First-principles data

[PBEsol ΔSCF on r2SCAN geometries] 2H-AlN, Se dopant on a N site (Se_N), charge +1, atom: Al with 3 N at 1.86 Å and 1 Se at 2.34 Å, 2.3 Å from the defect (remark: such values missed their lab check, which had only other elements): change in aluminum 2p binding energy from its perfect-crystal value = 0.63 eV